MnFeNi4GaSi [P4mm], (2,2) superlattice by r2SCAN (remark: doubtful: it relaxed to a cell whose proportions differ from the given one's by over 8%) => magnetic moment 1.05 Bohr magnetons per atom